First-principles data

* NbIr (space group Pmma), Mg substituting for Nb (site 2 of 2), 1 in 12: vdW-DF3-opt2 (remark: doubtful: it includes the strain energy of another functional's geometry) substitution energy E_sub 0.76 eV
* Cr2Rh (space group Fd-3m), V substituting for Cr, 1 in 16: r2SCAN+rVV10 substitution energy E_sub -0.61 eV
* cubic Y2O3 (space group Ia-3), Ce-for-Y substitution (site 1 of 2), on 1 of 16 sublattice sites: r2SCAN meta-GGA substitution energy E_sub 0.70 eV
* rhombohedral titanium gallium carbide (Ti3GaC) (space group R-3m), Al-for-Ga substitution, on 1 of 7 sublattice sites: r2SCAN meta-GGA substitution energy E_sub 0.19 eV